DFT results

Q: What does scalar-relativistic r2SCAN give for a neutral Os atom interacting with a neutral Hg atom in vacuum (Φ = V/VC, with VC the bare-nucleus Coulomb repulsion, lowest electronic state found) (remark: not checked against measurements)?
A: The screening function χ at an internuclear separation of 0.45 Å is 0.0410, the screening function χ at an internuclear separation of 0.5 Å is 0.0316, the screening function χ at an internuclear separation of 0.6 Å is 0.0196, the screening function χ at an internuclear separation of 0.7 Å is 0.0127, the screening function χ at an internuclear separation of 0.8 Å is 0.00842 and the screening function χ at an internuclear separation of 0.9 Å is 0.00567.